| Crystal | System | Method | Remark | Segregation energy relative to a substitutional site in bulk MoSi2 (negative = favorable segregation) [eV] |
|---|---|---|---|---|
| MoSi2 (C11b), (112)[1-10] symmetric tilt GB, Mn on Mo site | substitutional at the most compressed Mo site, one solute per 0.82 nm² | r2SCAN meta-GGA | not checked against measurements | -0.23 |